Computed values

Task: estimate the r²SCAN result for Mn substituting for Cu in theta-Al2Cu in I4/mcm (25% Mn).
Answer: density of states within about 0.4 eV of the Fermi level 0.395 states/eV per atom, spin polarisation near the Fermi level -16.30 %, net spin moment of the cell 2.688 μB and largest spin moment on one atom 2.770 μB

Q: What does LDA give for L12 Fe3Ga in No. 221?
A: The density of states within about 0.4 eV of the Fermi level is 0.823 states/eV per atom, the spin polarisation near the Fermi level is -11.25 % and the largest spin moment on one atom is 2.134 μB.
Experimentally, Fe3Ga (Fm-3m) has an ordered moment of 1.5 μB (for Fe, 298 K, site A).

Task: estimate the HISS result for a neutral B vacancy in Y2Pd6B in No. 123 (cell size N_atoms = 36).
Answer: density of states within about 0.4 eV of the Fermi level 0.187 states/eV per atom

Q: What does vdW-DF3-opt1 give for Li4Ag3 in I4/mmm?
A: The density of states within about 0.4 eV of the Fermi level is 0.313 states/eV per atom.

Q: What does rVV10 give for a neutral Se-on-S antisite (site 2 of 4) in Pt5S4Se5Te in P3m1 (45-atom cell)?
A: The density of states within about 0.4 eV of the Fermi level is 0.325 states/eV per atom.

Task: estimate the HSE06 result for Cu incorporated on the Pt sublattice (4-fold site) in Sr2MnPt3Si4 in No. 21 (substituted fraction x = 1/9).
Answer: density of states within about 0.4 eV of the Fermi level 0.341 states/eV per atom, spin polarisation near the Fermi level 5.26 %, net spin moment of the cell 11.68 μB and largest spin moment on one atom 4.169 μB

Task: estimate the HSEsol result for a neutral H vacancy in K2MgCoH6 in No. 147 (cell size N_atoms = 30).
Answer: density of states within about 0.4 eV of the Fermi level 0.182 states/eV per atom

Q: What does BEEF-vdW give for MnNi3Sn8 in P422?
A: The density of states within about 0.4 eV of the Fermi level is 0.557 states/eV per atom, the spin polarisation near the Fermi level is -15.30 % and the largest spin moment on one atom is 3.076 μB.

Q: What does r²SCAN give for a neutral Bi-on-Pd antisite defect in Pd6BiO8 in No. 225 (cell size N_atoms = 30)?
A: The density of states within about 0.4 eV of the Fermi level is 0.181 states/eV per atom.

Task: estimate the r2SCAN+SOC result for Al incorporated on the Pt sublattice (6-fold site) in SrPt4B in No. 191 (substituted fraction x = 1/24).
Answer: density of states within about 0.4 eV of the Fermi level 0.376 states/eV per atom

Q: What does r2SCAN+D3(BJ) give for NbAu2 in P6/mmm?
A: The density of states within about 0.4 eV of the Fermi level is 0.333 states/eV per atom.

Q: What does PBEsol give for Cd incorporated on the Mg sublattice in MgFePd6 in No. 123 (substituted fraction x = 1/4)?
A: The density of states within about 0.4 eV of the Fermi level is 0.860 states/eV per atom, the spin polarisation near the Fermi level is -12.94 %, the net spin moment of the cell is 16.64 μB and the largest spin moment on one atom is 3.251 μB.

Task: estimate the LDA result for Zn substituting for Sc in rock-salt ScS in Fm-3m (12.5% Zn).
Answer: density of states within about 0.4 eV of the Fermi level 0.558 states/eV per atom

Task: estimate the LDA result for Y2ZnSb4 in No. 115.
Answer: density of states within about 0.4 eV of the Fermi level 0.310 states/eV per atom

Task: estimate the PBEsol result for Ta2V4FeIr in No. 6.
Answer: density of states within about 0.4 eV of the Fermi level 0.803 states/eV per atom, shear modulus (Hill average) 115.8 GPa, Young's modulus (Hill average) 299.8 GPa, highest zone-centre vibration of the computed cell 363.1 cm⁻¹, energy of mixing from V6FeIr and Ta6FeIr in the Pm-3 structure 40.95 meV/atom and Poisson's ratio (Hill average) 0.294

Task: estimate the r2SCAN+SOC result for V6RuPd in Pm-3.
Answer: density of states within about 0.4 eV of the Fermi level 0.887 states/eV per atom

Q: What does WC give for TiMo3 in No. 71?
A: The density of states within about 0.4 eV of the Fermi level is 0.710 states/eV per atom.

Q: What does TASK give for the neutral La self-interstitial in Ba3LaAg4 in No. 123 (cell size N_atoms = 32)?
A: The density of states within about 0.4 eV of the Fermi level is 0.723 states/eV per atom.

Task: estimate the LDA result for Zr5NiSb3 in No. 193.
Answer: density of states within about 0.4 eV of the Fermi level 0.689 states/eV per atom

Q: What does HSE06+D3(BJ) give for a neutral Sb vacancy in SbP in P-1 (36-atom cell) (remark: doubtful: the cells may differ in a second way, such as a distortion that only some of them made, so their differences needn't come from the stated change)?
A: The density of states within about 0.4 eV of the Fermi level is 0.109 states/eV per atom.

Q: What does PBEsol give for TaNb2W3Al2 in No. 5?
A: The density of states within about 0.4 eV of the Fermi level is 0.924 states/eV per atom and the energy of mixing from Ta3W3Al2 and Nb3W3Al2 in the R32 structure is -0.178 meV/atom.

Q: What does LDA give for a neutral Pt-on-S antisite (site 5 of 8) in PtTiNb2S8 in P3m1 (36-atom cell)?
A: The density of states within about 0.4 eV of the Fermi level is 0.406 states/eV per atom.

Task: estimate the HSEsol result for PdNi4AlP in No. 123.
Answer: density of states within about 0.4 eV of the Fermi level 0.133 states/eV per atom

Q: What does TM give for a neutral Sc vacancy (14-fold site) in Sc5Si2As in Fmmm (32-atom cell)?
A: The density of states within about 0.4 eV of the Fermi level is 1.034 states/eV per atom.